Computed values

- CaGeSe<sub>2</sub> in P2<sub>1</sub>/m: r2SCAN+rVV10 splitting of the top two valence bands 0.31 eV
- Ag2 Cs2 Te4 U1 in C2/m, monoclinic: r2SCAN+rVV10 occupied U 5f band center relative to the valence band maximum -0.81 eV, per-atom electron population of the occupied Te(5s) states 1.7, occupied Te 5s band center relative to the valence band maximum -10.92 eV, per-atom electron population of the occupied Te(5p) states 4.7, occupied Te 5p band center relative to the valence band maximum -2.27 eV
- Sr<sub>2</sub>AgAu<sub>2</sub> in Immm: r2SCAN reflectivity at 450 nm 48 %, reflectivity at 550 nm 58 %, reflectivity at 633 nm 62 %, reflectivity at 650 nm 62 %
- Li3U3VSe8 in R-3m: r2SCAN saturation magnetisation μ_0M_s 0.32 T, spin polarization of the density of states at the Fermi level 100 %